First-principles data

ordered PbS₀.₅Se₀.₅ (R3̄m), neutral sulfur on the lead site (SPb), 28-atom simulation cell, with respect to the elemental phases / PBE / energy of formation 2.40 eV
face-centered cubic ruthenium metal, (111) face, 6.5 Å thick layer / PBEsol / average nearest-neighbor distance ⟨d_NN⟩ 2.604 angstrom / slab thickness between the outermost nuclei 4.202 angstrom / minimum distance between any two atoms 2.604 angstrom
hieratite (potassium silicofluoride), neutral vacancy on the potassium sublattice (VK), 36-atom simulation cell, with respect to the elemental phases / PBE+D3 (remark: doubtful: it includes the strain energy of another functional's geometry) / energy of formation 7.45 eV
portlandite (CaH₂O₂), 2D sheet, thickness 1 layer / PBE0@PBE / VBM depth below vacuum 6.73 eV
boron arsenide (BAs) (P6₃/mmc) / PET-OMAD-S (machine-learned potential) (remark: doubtful: it includes the strain energy of another functional's geometry) / formation energy from the elements 0.45 eV per atom
Mg₂Cd₂ZnS₃Se₂ (P1) / r2SCAN / crystal density 4.055 g cm⁻³ / average nearest-neighbor distance ⟨d_NN⟩ 2.454 angstrom / average distance d_avg from Cd to the 4 nearest atoms 2.595 angstrom / average distance d_avg from Mg to the 4 nearest atoms 2.500 angstrom
RbTlSnF₆ (P3m1), (112̄0) face, 6.2 Å thick layer / PBE / conduction band minimum below the vacuum level 1.97 eV
ordered GeTe₀.₂₅Se₀.₇₅ (R3m), neutral vacancy on the tellurium sublattice (VTe), 32-atom simulation cell, with respect to the elemental phases / PBEsol / energy of formation 1.61 eV
Al₂InGaO₆ (R3), neutral indium on the aluminum site (InAl) (site 1 of 2), 40-atom simulation cell, with respect to the elemental phases / LDA (remark: doubtful: it includes the strain energy of another functional's geometry) / energy of formation 4.94 eV
B8 magnesium telluride, (101̄0) face, 11.0 Å thick layer / PBE / surface energy σ 0.40 J/m²
ordered Sn₀.₅Si₀.₅O₂ (Cc) / SevenNet-l3i5 (machine-learned potential) / G_VRH 10.89 GPa / modulus of elasticity (Hill average) 27.39 GPa / frequency of the highest optical mode at Γ in the computed cell 1086 cm⁻¹ / Voigt-Reuss-Hill Poisson ratio ν_VRH 0.258 / polycrystalline longitudinal sound velocity 3.542 km s⁻¹ / v_t (polycrystal) 2.023 km s⁻¹
ScCdInO₄ (R3m), (112̄0) face, 3.4 Å thick layer / PBE0+D3(BJ)-ATM / VBM depth below vacuum 7.33 eV
CaGeN₂ (I4̄2d), (110) face, 5.7 Å thick layer / PBE+D3(BJ) / conduction band minimum below the vacuum level 2.52 eV
Zn₅S₂Se₂Te (Imm2), phosphorus-on-selenium substitution (PSe) (site 2 of 2), 1 out of 6 / MACE-MPA-0 (machine-learned potential) / substitutional energy 1.22 eV
SiC₇ (P4̄3m) / Tersoff (force field) / incompressibility 351 GPa
MnCoNi (P3m1) / MACE-MPA-0 (machine-learned potential) / incompressibility 151 GPa